First-principles data

| compound | system | functional | remark | result |
|---|---|---|---|---|
| hydrogen abstraction from HCOOH* by acac*, yielding HCOO* and Hacac*, on Ru(0001) | Hacac: acetylacetone (enol), acac: acetylacetonate | harmonic transition-state theory on r²SCAN+rVV10//rev-vdW-DF2 | the same calculation in rev-vdW-DF2 missed its lab check on barriers | log10 of the forward reaction rate per site in s⁻¹ at unit coverages and 200 °C 13.0; log10 of the forward reaction rate per site in s⁻¹ at unit coverages and 300 °C 13.1; log10 of the forward reaction rate per site in s⁻¹ at unit coverages and 400 °C 13.1; log10 kb (s⁻¹ per site, unit coverages) at 300 °C 8.9 |
| surface dissociation step CH₃NC* + * → CH₂NC* + H* on Co/Si-terminated CoSi(100) | - | harmonic transition-state theory on rev-vdW-DF2 | this method missed its lab check on barriers | log10(kf/s⁻¹) at 200 °C 1.4; log10(kf/s⁻¹) at 300 °C 3.0; log10(kf/s⁻¹) at 400 °C 4.2; log10 kb (s⁻¹ per site, unit coverages) at 300 °C 9.1 |
| the reaction NH3* + I* → NH2* + HI* on Al-terminated Al3Ti(110) | - | harmonic transition-state theory on optB88-vdW//rev-vdW-DF2 | the same calculation in rev-vdW-DF2 missed its lab check on barriers; a lower minimum lies just before the saddle | log10 of the forward reaction rate per site in s⁻¹ at unit coverages and 200 °C -1.8; log10 of the forward reaction rate per site in s⁻¹ at unit coverages and 300 °C 0.6; log10 of the forward reaction rate per site in s⁻¹ at unit coverages and 400 °C 2.2 |
| the reaction Al(C2H5)3* → Al(C2H5)2* + C2H5* on Al/Sc-terminated Al3Sc(111) precovered with 10.3 Sc per nm² | 1.16 nm² cell | harmonic transition-state theory on optB88-vdW//rev-vdW-DF2 | the same calculation in rev-vdW-DF2 missed its lab check on clean surfaces' barriers; the surface itself rearranges; the saddle has no imaginary mode on a rigid slab; the program warned about an electronic state; may be too fast, as any rise to the separated fragments isn't counted | log10(kf/s⁻¹) at 200 °C 7.4; log10(kf/s⁻¹) at 300 °C 8.6; log10(kf/s⁻¹) at 400 °C 9.4 |
| loss of one H atom from adsorbed NH₂NH to the Rh(211) surface, leaving NHNH* and H* | - | harmonic transition-state theory on optB88-vdW//rev-vdW-DF2 | the same calculation in rev-vdW-DF2 missed its lab check on barriers | log10(kf/s⁻¹) at 200 °C 4.5; log10(kf/s⁻¹) at 300 °C 6.1; log10(kf/s⁻¹) at 400 °C 7.2; log10 kb (s⁻¹ per site, unit coverages) at 300 °C 3.1 |
| the reaction HCO* → CO* + H* on Mo(111) | - | harmonic transition-state theory on rev-vdW-DF2 | this method missed its lab check on barriers | log10(kf/s⁻¹) at 200 °C 12.9; log10(kf/s⁻¹) at 300 °C 13.0; log10(kf/s⁻¹) at 400 °C 13.0; log10 kb (s⁻¹ per site, unit coverages) at 300 °C 6.7 |
| SiI₄* -> SiI₃* + I* on δ-Ni₂Si(100) with Ni termination, in the b < a < c setting | - | harmonic transition-state theory on rev-vdW-DF2 | this method missed its lab check on barriers; the saddle has no imaginary mode on a rigid slab; the barrier may be too low, as DFT didn't follow the whole path; it probably has a faster way to split; the saddle is mainly another motion than the bond's breaking | log10(kf/s⁻¹) at 200 °C 12.3; log10(kf/s⁻¹) at 300 °C 12.3; log10(kf/s⁻¹) at 400 °C 12.3; log10 kb (s⁻¹ per site, unit coverages) at 300 °C -6.6; log10 of the reaction probability per gas-surface collision at 300 °C 0.0 |
| CH₃CH(CH₃)N(ads) → CH₃C(CH₃)N(ads) + H(ads) on Si-terminated CoSi₂(111) | - | harmonic transition-state theory on rev-vdW-DF2 | this method missed its lab check on barriers | log10(kf/s⁻¹) at 200 °C 9.1; log10(kf/s⁻¹) at 300 °C 9.7; log10(kf/s⁻¹) at 400 °C 10.2; log10 kb (s⁻¹ per site, unit coverages) at 300 °C 3.2 |